CHC on O/Ru(0001) at an O precoverage of 9.8 atoms/nm², 1.02 nm² of surface per periodic cell by rev-vdW-DF2 → minimum bond length from adsorbed-species carbon to surface ruthenium 1.97 angstrom, d_C–C of the adsorbed species 1.35 angstrom, C–H bond distance in the adsorbate 1.09 angstrom
zinc-blende GaAs (space group F-43m), P on Ga's site, neutral, 1e20 defects/cm³ by PBEsol (partly with r²SCAN force constants) + T-matrix and Boltzmann transport (remark: the same calculation in r2SCAN missed its lab check; from a small supercell, whose images affect the defect strongly; the force constants are rough) → phonon heat conductivity at a temperature of 200 K 20.3 W/(m K), phonon heat conductivity at a temperature of 400 K 12.2 W/(m K), phonon heat conductivity at a temperature of 600 K 8.76 W/(m K)